At the r2SCAN level, Fe2IrPd2Pt2 [C2/m] shows a net magnetization of 1.00 T and a spin polarization P at the Fermi energy of -22 %.
At the r2SCAN level, Y2MgIr2 [C2/c] shows a N_4d(EF) of Y in states/(eV·Y atom) of 0.39 and a N_5d(EF) of Ir in states/(eV·Ir atom) of 0.27.
According to r2SCAN+SOC, cubic potassium hexabromostannate [Fm-3m] has a depth of the split-off band below the valence-band maximum of 0.32 eV, a hole-band spin splitting of 0.00 meV, a VB spin-splitting coefficient α of 0.00 eV Å, a SOC-induced conduction-band spin splitting of 0.00 meV and a spin-splitting coefficient αCB of 0.00 eV Å.
At the r2SCAN+rVV10 level, AgAuSn2Te4 [P2/m] shows a N(EF) of 0.32 per eV per atom.
At the r2SCAN level, MnRhZnGa [F-43m] shows a magnetic moment on the manganese atom of 3.73 μB, a magnetic moment on the rhodium atom of 0.15 μB, a magnetic moment on the zinc atom of -0.04 μB and a magnetic moment on the gallium atom of -0.07 μB.
At the r2SCAN+rVV10 level, Sn2BiTe [I41/amd] shows a resistivity × MFP, worst axis of 15.2 ×10⁻¹⁶ Ω m².
At the r2SCAN+U level, LiAgMn2Cl6 [R3] shows a CBM effective mass of 0.48 m_e.
At the r2SCAN level, CeCo2As2 [I4/mmm] shows a calculated density of 8.17 g/cc.
At the r2SCAN level, Ga5P3Se2S [Pmm2] shows a m*h,a of 0.40 m_e and a hole effective mass along [001] of 2.0 m_e.
According to r2SCAN, Ni3IrZn [P2_1/c] has a n(Ni 3d) per atom summed over filled states of 8.8, a centre of gravity of the occupied Ni 3d states with respect to the Fermi energy of -1.99 eV, a n(Ir 5d) per atom summed over filled states of 8.1, a centre of gravity of the occupied Ir 5d states with respect to the Fermi energy of -3.47 eV, a n(Zn 3d) per atom summed over filled states of 10 and a centre of gravity of the occupied Zn 3d states with respect to the Fermi energy of -7.44 eV.
At the r2SCAN+rVV10 level, CaLaAuTe3 [C2/m] shows a theoretical smallest direct band-gap energy Eg,dir of 0.19 eV and a bandgap calculated with spin–orbit coupling (SOC) of 0.09 eV.
According to r2SCAN+rVV10, CuPt3O8 [R-3m] has a slope of ln(magnetic moment) vs. ln(volume) of 0.32 and a bulk modulus of 55.0 GPa.